First-principles data

HSE gives Be_Ga-Hf_Ga in beta-Ga2O3 (charge +1, spin 1/2, on the Ga site with 4 O at a mean 1.84 Å and the Ga site with 6 O at a mean 2.00 Å, about C1 symmetry, nucleus: O with 1 Be at 1.87 Å and 2 Ga at 2.11 Å, with the most spin) a ¹⁷O principal hyperfine coupling constant (smallest in magnitude) of 80.1 MHz, an intermediate-magnitude principal value of the ¹⁷O hyperfine tensor of 81.1 MHz, a largest-magnitude principal value of the ¹⁷O hyperfine tensor of -319 MHz and a core spin-polarisation contribution to A_iso(¹⁷O) of 114 MHz.
transition-state theory with Eckart tunneling on r²SCAN-D4//ωB97X-D3(BJ) predicts that Zr(OH)3Cl + H2O → Zr(OH)4 + HCl (gas-phase protonolysis) (remark: the same calculation in ωB97M-V missed its lab check on rates) has a log₁₀[k∞(100 °C)/(cm³ molec⁻¹ s⁻¹)] of -15.3, a log₁₀[k∞(200 °C)/(cm³ molec⁻¹ s⁻¹)] of -14.7, a log₁₀[k∞(300 °C)/(cm³ molec⁻¹ s⁻¹)] of -14.4 and a log₁₀[k∞(400 °C)/(cm³ molec⁻¹ s⁻¹)] of -14.2.